Simulation summary

We ran HISS on a (100) thin film of ScNiC2 (roughly 8 Å in thickness, outermost Ni sites occupied by Cu) and found that its N(E) within ~0.2 eV of EF is 0.248 states/eV per atom, its near-EF spin polarization is 2.50 % and its maximum spin magnetic moment on a single atom is 0.133 μ_B.
We ran r2SCAN+rVV10 on substitutional Al on the Sn site (Al_Sn) (site 3 of 4) in trigonal HfSn4S3Se7 (space group P3m1, no. 156) (1 out of 12) and found that its theoretical largest energy gap near the Fermi level is 0.620 eV and its theoretical HOMO-LUMO gap is 0.000 eV.
When a neutral Cu vacancy defect (v_Cu) (site 4 of 4) in trigonal ScCu8Sn3 (space group P3m1, no. 156) (36 atoms per supercell, pure elements as reference) is calculated with r2SCAN, the defect formation energy is 0.72 eV.
We ran r2SCAN on substitutional I on the Se site (I_Se) (site 5 of 5) in triclinic Mg2Cd4Se5Te (space group P1, no. 1) (1 out of 20) and found that its cell parameter a is 4.386 angstrom, its length of lattice vector b is 7.604 angstrom, its lattice parameter c is 11.55 angstrom, its average distance from the impurity site to the 4 nearest atoms is 3.031 angstrom and its relative change in mean atomic volume is 2.070 %.